Compound, Symmetry, System, Functional, Result
RbTlHfF6, "P312, #149", using the CsTlHfF6 cell parameters, HSE06+BSE, binding energy of the first direct exciton 1.895 eV; energy of the lowest optically active exciton 4.534 eV; n(589 nm) with excitonic effects 1.620
Ba2SrCaS4, "P2/m, #10", -, PET-OMAD-S (machine-learned potential), lowest ω_opt(Γ) (< 0 if imaginary) 66.53 1/cm
Ti2InGa, "P4/mmm, #123", -, r2SCAN-L, cell volume per atom 17 A^3/atom
Rh2CdHg3, "Cmmm, #65", uniaxial strain ε = +3% along [010], HSE06 hybrid DFT, computed VBM–CBM gap 0.0 eV